Computed values

bare TiN(100) surface, MoCl5 adsorbed on a full inhibitor layer of 1,2,4-triazole (bound by triazole → C2H2N3* + ½ H2; 5.6 per nm²), 1.78 nm² cell
functional: transition-state theory on r2SCAN+rVV10
remark: not checked against measurements; with estimated vibrations
Arrhenius activation energy Ea,des for desorption of the intact molecule, T = 400 °C: 1.23 eV
log10 of the prefactor of molecular desorption in s⁻¹ at 400 °C: 19.3
log10(k_des/s⁻¹) for molecular desorption at 250 °C: 7.4
log10(k_des/s⁻¹) for molecular desorption at 400 °C: 10.1
log10(k_des/s⁻¹) for molecular desorption at 550 °C: 11.7